{"compound": "a-InGaZnO4 (cooling rate 3 K/ps)", "system": "In atom (bonded to 5 O; 3.06 Å from the defect) at interstitial H (charge +1; as a hydroxyl; nearest metals Ga at 2.3 Å, Ga at 2.6 Å, In at 2.8 Å, In at 3.1 Å and In at 3.1 Å)", "method": "LAK on r2SCAN geometries", "remark": "such values missed their lab check, which had only other elements; a learned potential made the glass; the sign means little, as η is near 1", "QCC C_Q for In-115 [MHz]": 195}